First-principles data

## α-cristobalite SiO2(101) with 4.9 single silanols per nm², surface O atom (bonded to Si; accepting an H bond from N, accepting an H bond from O; 0.4 Å below the adsorbate-free surface's top heavy atom) beside reacted Sn(iPr)(NMe2)3 (turned into C9H27N3Sn (with H2 from the slab, on O)), coverage 0.61 per nm²
r2SCAN ΔSCF on r2SCAN+rVV10 geometries results
remark: its lab check passed, but had no case like this; other products may be lower
core-level O 1s binding energy (from the vacuum level of the adsorbate-free surface, calibrated to one measured line): 535.25 eV
core-level O 1s binding-energy shift (relative to the substrate's own line): -2.72 eV
initial-state part of the O 1s shift (relative to the substrate's own line): -2.04 eV
final-state (screening) part of the O 1s shift (relative to the substrate's own line): -0.68 eV

## monoclinic HfO2 (-111) surface after fluorination (18.3 × 10¹⁴ F atoms/cm²), O atom (bonded to C, and to Hf of the surface) of intact adsorbed Mo(CO)6, at a coverage of 0.76/nm²
PBEsol ΔSCF on r2SCAN+rVV10 geometries results
remark: its lab check passed, but had no case like this; the surface is metastable, as it has a lower form; a bond of the surface opens
core-level O 1s binding energy (from the vacuum level of the adsorbate-free surface, calibrated to one measured line): 539.70 eV
core-level O 1s binding-energy shift (relative to the substrate's own line): 1.87 eV

## fluorinated α-Al2O3(0001), with 5.1 terminal F and 5.1 bridging F per nm², surface O atom (bonded to 3 Al; 2.4 Å below the surface's top heavy atom; one of 14 alike)
r2SCAN ΔSCF on r2SCAN+rVV10 geometries results
remark: its lab check passed, but had no case like this
core-level O 1s binding energy (from the vacuum level, calibrated to one measured line): 539.22 eV
core-level O 1s binding-energy shift (relative to the substrate's own line): -0.30 eV
initial-state part of the O 1s shift (relative to the substrate's own line): -0.58 eV
final-state (screening) part of the O 1s shift (relative to the substrate's own line): 0.28 eV